crystal  space group  system  method  formation energy [eV/atom]  experiment
LiCaVO4  I212121  -  r2SCAN  -2.9  -
ZnRh2O4  Fd-3m  -  r2SCAN  -1.1  -
BaBeO2  I4/mcm  -  r2SCAN+rVV10  -2.7  -
zinc-blende InAs  F-43m  -  r2SCAN  -0.4  formation enthalpy -0.304 eV/atom (298 K)
RaCdSbP  P4/nmm  -  PBE  -0.6  -
Na3SbS3  R3m  -  PBE  -0.8  -
Hg9Te  P21  -  PBEsol  0.0  -
YbUO2N  Pnma  -  r2SCAN  -2.9  -
Y2Co9Ni6Cu2  C2/m  -  r2SCAN  -0.1  -
Nb3Cu2Ga4  R-3m  non-spin-polarized  r2SCAN  -0.3  -
Lu2NpSc2Pt5  Cmcm  -  PBEsol  -1.0  -
spinel ZnAl2Se4  -  -  r2SCAN  -0.9  -